Calculations on an O atom (bonded to 2 In and 1 Zn; to 3 In and 1 Zn without the defect; 3.78 Å from the defect) at an O vacancy holding two H (charge +2; as one H on metal and a hydroxyl; the missing O was bonded to 2 In, 1 Ga and 1 Zn; nearest metals Ga at 1.9 Å, Zn at 2.1 Å, In at 2.3 Å, In at 2.5 Å and Zn at 3.3 Å) in melt-quenched amorphous InGaZnO4 (quench rate 3 K/ps) with r²SCAN (remark: such values missed their lab check; a learned potential made the glass) yield a ¹⁷O quadrupolar coupling constant C_Q of 5.04 MHz and a quadrupolar asymmetry parameter ηQ of 0.28.